Simulation summary

a regular Si atom (as a self-trapping site) near the interface of monoclinic HfO2(001) on amorphous SiO2, 0.6 Å into the amorphous SiO2 from interface 1, at a site bonded to 4 O by HSE06 (remark: one site in one model; a metastable level; includes a wider rearrangement of the stack; the carrier is trapped on other atoms nearby; this method missed its lab check) → defect level (-1/-2) measured from the valence band edge of monoclinic HfO2 4.75 eV, (-1/-2) defect level below EC of monoclinic HfO2 0.93 eV, (-1/-2) charge transition level above the VBM of amorphous SiO2 5.30 eV, trap level (-1/-2) below EC of a-SiO2 2.18 eV
gas-phase ion-pair formation e⁻ + SnH2(NMe2) → SnH2⁺ (as loosely held pieces) + NMe2⁻ + e⁻ by ωB97M-V//ωB97X-D3(BJ) (remark: not checked against measurements) → thermochemical threshold at 0 K 8.80 eV
amorphous InGaZnO4 (cooled at 270 K/ps), Ga atom (bonded to 4 O; 3.60 Å from the defect) at an O vacancy holding one H (charge -1; as H on metal; the missing O was bonded to 2 In and 2 Ga; nearest metals Ga at 1.8 Å, Ga at 2.3 Å, In at 2.5 Å, Zn at 3.4 Å and In at 3.5 Å) by HSE06 on r²SCAN geometries (remark: such values missed their lab check; a learned potential made the glass; the structure isn't a minimum in HSE06; it may ionize in a larger cell; metals trap two of the electrons, and in HSE06 such forms are almost never as stable as charge +1; includes a lasting rearrangement of the glass) → C_Q (e²qQ/h) of ⁷¹Ga 13.3 MHz
O atom occupying an interstitial site at the asymmetric Σ23 (5 -14 3)/(-5 -13 6) interface between bcc Mo grains misoriented by 40.5°, site ranked 36 of 86 by stability with a machine-learned interatomic potential (1 = most stable), 0.66 solute atoms/nm² by RPBE (remark: not checked against measurements) → E_seg relative to the most stable site in bulk Mo (negative if bound) -1.66 eV
amorphous 1:3:6 indium-gallium-zinc oxide, O atom (bonded to 1 In, 1 Ga and 1 Zn; 3.07 Å from the defect) at an O vacancy holding two H (charge +2; as one H on metal and a hydroxyl; the missing O was bonded to 1 In, 1 Ga and 2 Zn; nearest metals Ga at 1.9 Å, Zn at 2.0 Å, Zn at 2.2 Å, In at 3.1 Å and Ga at 3.5 Å) by r2SCAN (remark: such values missed their lab check; a learned potential made the glass) → electric quadrupole coupling constant C_Q of the O-17 nucleus 4.42 MHz, electric-field-gradient (EFG) asymmetry η 0.66
P63mc phase of ZnO incorporating 1.2×10²¹ H atoms per cm³ in place of 2.78% of its O atoms, neutral dopant in a 3m configuration, repeated periodically, cell clamped at the dopant-free r2SCAN lattice, SO coupling ignored by HSE06 on r²SCAN geometries (remark: not checked against measurements; another form is close in energy, and other methods may prefer it) → Fermi energy above the conduction band edge for jellium doping of the pure host to the same electron density 1.214 eV
diamond cubic Si [Fd-3m], Pt on Si's site next to interstitial Na, net spin 1 μB at charge +2 and 0 μB at charge +1 by HISS + one-dimensional multiphonon theory with HSE06 coupling (remark: the spin is unsure; the pair isn't bound at some charges; the carrier changes its orbital on the way; such values missed their lab check badly, and real capture can be far faster) → hole-capture cross section of the +1 charge state at 300 K, direct multiphonon process 4.6e-16 cm²
gas-phase dissociative ionization e⁻ + GaMe2(SiCl3) → GaMe(SiCl3) + CH3⁺ + 2 e⁻ by r²SCAN-D4//ωB97X-D3(BJ) (remark: not checked against measurements) → thermochemical threshold at 0 K 13.07 eV
ordered Hf0.5Zr0.5O2 [P21], Mg at an interstitial site (Mg_i), ordered alloy, at the chemical-potential limit that minimizes the defect formation energy, μ_Mg = -0.53 eV referenced to the element by r²SCAN with HSE06 band edges (remark: a lower state may be missing; not checked against measurements) → energy of formation for net charge +2 with the electron chemical potential at the VBM -4.74 eV, energy of formation for net charge 0 with the electron chemical potential at the VBM 4.91 eV, formation energy ΔEf with the Fermi level at the center of the bandgap 0.96 eV
the reaction HCl* + O* → OH* + Cl* on W(110) by harmonic transition-state theory on optB88-vdW//rev-vdW-DF2 (remark: the same calculation in rev-vdW-DF2 missed its lab check on barriers; no saddle, as the path falls straight to the products) → log10 of the forward rate constant in s⁻¹ at 200 °C, per site at unit coverages 13.0, log10 of the forward rate constant in s⁻¹ at 300 °C, per site at unit coverages 12.9, log10 of the forward rate constant in s⁻¹ at 400 °C, per site at unit coverages 12.6, log10(k_rev/s⁻¹) at 300 °C, per site at unit coverages 5.9
surface reaction cyclo[C(CCH)CHCHCHCH](ads) → cyclo[C(CCH)CCHCHCH](ads) + H(ads) on IrAl(110) with mixed Al/Ir termination by harmonic transition-state theory on r²SCAN+rVV10//rev-vdW-DF2 (remark: the same calculation in rev-vdW-DF2 missed its lab check on barriers) → log10(kf/s⁻¹) at 200 °C 8.9, log10(kf/s⁻¹) at 300 °C 9.7, log10(kf/s⁻¹) at 400 °C 10.2, log10(k_rev/s⁻¹) at 300 °C, per site at unit coverages 6.8
polar orthorhombic (Pca21) HfO2 with Mg on 3.12% of the cation sites and compensating vacancies on 1.56% of the O sites, film orientation (111), biaxial strain +1%, alloy model: one Hf31MgO63 SQS, domain state: single, tensor axes: 1 = long axis, 3 = P direction from the fluorite reference by r²SCAN+rVV10 (remark: not checked against measurements) → piezoelectric tensor element e33 -1.21 C/m², piezoelectric tensor element e31 -1.77 C/m², piezoelectric tensor element e32 -1.44 C/m², piezoelectric tensor element e15 -0.29 C/m², piezoelectric tensor element e24 0.60 C/m²
isolated W atom on a suspended pristine 1H-TaS2 monolayer by rev-vdW-DF2 (remark: the same calculation in r2SCAN+rVV10 missed its lab check) → E_ads at the most favorable site, referenced to the isolated atom, positive for binding 6.85 eV, relative energy of the permeation transition state (reference: isolated atom) -4.30 eV, energy relative to bulk W at its deepest site 1.88 eV, transition-state energy of through-layer migration, bulk tungsten as reference 4.44 eV
gas-phase ion-pair formation e⁻ + TiCpMe2 → TiMe2⁺ + Cp⁻ + e⁻ by r²SCAN-D4//ωB97X-D3(BJ) (remark: not checked against measurements) → thermochemical threshold at 0 K 9.00 eV
(101) face of alpha-cristobalite SiO2 carrying 4.9 hydroxyls per square nanometre as single silanols, C atom (in C4H11O3Si; bonded to 2 H, O and C; one of 2 alike) of the adsorbed product of the step O-Si(OEt)3* + H2O → O-Si(OH)(OEt)2* + EtOH (earlier: Si(OEt)4 binds at O-H and loses OEt as EtOH), adsorption density 0.61 nm⁻² by HSE06 ΔSCF on r²SCAN+rVV10 geometries (remark: its lab check passed, but had no case like this; the product may have lower forms) → C 1s core ionization energy (relative to the vacuum level of the surface with no adsorbate, calibrated using one experimental peak) 292.22 eV
amorphous 1:1:4 indium-gallium-zinc oxide, O atom (of a hydroxyl; neighbours Zn at 2.20 Å (which has 6 O), In at 2.22 Å (5 O), Zn at 2.30 Å (4 O), In at 2.53 Å (5 O); H at 0.984 Å; 0.98 Å from the defect) at interstitial H (charge -1; as a hydroxyl; nearest metals Zn at 2.2 Å, Zn at 2.7 Å, In at 2.7 Å, Zn at 2.7 Å and Zn at 2.8 Å) by r²SCAN ΔSCF (remark: a learned potential made the glass; it may ionize in a larger cell; metals trap two of the electrons, and in HSE06 such forms are almost never as stable as charge +1; without the cell's charged background, about 0.2 eV higher per unit of positive charge) → ΔEB(O 1s) with respect to the pristine-film O average 0.66 eV